Formula & Symmetry & System & Theory & Remark & Energy relative to the C2/c order [meV/atom] \\
\hline
NaSbTe2 & Fdd2, orthorhombic & - & DFT-r2SCAN & doubtful: the cells may differ in a second way, such as a distortion that only some of them made, so their differences needn't come from the stated change & -0.365 \\
Pb3SSe2 & C2/m, monoclinic & ordered, space group Immm & DFT-HSE06 & - & 0.148 \\
ordered Cs0.5Rb0.5O & Aem2, orthorhombic & C2 ordering, 50% unlike pairs & TPSS & doubtful: it includes the strain energy of another functional's geometry & -0.151 \\